At the HSE06 hybrid DFT level, FeCa<sub>3</sub>O<sub>4</sub> (R-3m) shows a net magnetic moment μ of 0.50 μB/atom.